Computed values

crystal & space group & case & theory & doping-optimized n-type power factor at 600 K for a 10 fs scattering time [μW/(cm K²)] & power factor S²σ at optimal hole doping at 600 K for a relaxation time of 10 fs [μW/(cm K²)] \\
\hline
rhombohedral K2CuRhCl6 & #148 & temperature: 600, doping: 20 & a relaxation time of 10 fs in r2SCAN & 30.5 & 54.9 \\